At the LAK on r²SCAN geometries level, an O atom (bonded to 1 In and 3 Zn; 3.10 Å from the defect) at interstitial H (charge +1; as a hydroxyl; nearest metals Ga at 2.3 Å, Ga at 2.7 Å, Zn at 2.7 Å, In at 2.8 Å and Zn at 3.0 Å) in non-crystalline InGaZnO4 formed by cooling at 270 kelvin per picosecond (remark: such values missed their lab check; a learned potential made the glass) shows a quadrupole coupling C_Q of ¹⁷O of 3.27 MHz.